Computed values

Crystal	Symmetry	Case	Functional	Remark	Result
cubic Co21Sn2B6	Fm-3m, cubic	neutral tin vacancy, Sn-rich conditions	r2SCAN	ends as Co on Sn's site, 4.5 Å from a vacancy of Co	Δμ_tot 0.5 Bohr magnetons
monoclinic KCu4AsS4	P21, monoclinic	single point on the r2SCAN geometry	G₀W₀@r2SCAN	-	computed smallest direct gap 2.27 eV
triclinic BaNpO4(OH)·H2O	P-1, triclinic	-	r2SCAN with spin–orbit coupling	The undoped crystal's own electrons and holes change the coefficient by 10 μV/K or more up to 10¹⁹ per cm³ at 900 K, and the second set's often at heavier doping and lower temperature too. Those values, of which some even have their sign reversed, hang on the gap, and on giving electrons and holes the same relaxation time. r2SCAN usually makes a gap too narrow. HSE06 gives these bands a gap of 3.18 eV; The electrons are so heavy that they may hop rather than move in bands, which the calculation assumes	undoped Seebeck coefficient at 900 K 799 μV/K
hexagonal LaAuSb	P63/mmc, hexagonal	-	r2SCAN with spin–orbit coupling	The undoped crystal's own electrons and holes change the coefficient by 10 μV/K or more up to 10²⁰ per cm³ at 300 K, up to 10²⁰ at 600 K and up to 10²⁰ at 900 K, and the second set's often at heavier doping and lower temperature too. Those values, of which some even have their sign reversed, hang on the overlap, and on giving electrons and holes the same relaxation time. r2SCAN can close a real gap	S_undoped(300 K) with DOS scattering -9 μV/K; S_undoped(600 K) with DOS scattering 9 μV/K
Rb2BiAuCl6	P1	-	r2SCAN+rVV10	-	size of the Au NMR quadrupolar coupling CQ 494 MHz; highest Au NQR frequency 248 MHz
Ba2SrCaS4	P2/m	-	r2SCAN+rVV10 and r2SCAN	-	hole polaron effective mass 1.6 m0
rhombohedral Ra2YbB6O12	R-3, rhombohedral	-	r2SCAN	-	Yb 4f orbital occupancy per atom 13.9
orthorhombic Ba4Ti3O10	Fmm2, orthorhombic	interstitial titanium, optimal growth conditions for forming the defect	r2SCAN with HSE06 band edges	further charges may be stable	defect formation energy ΔHD,q (q = +4, EF = EV) -9.83 eV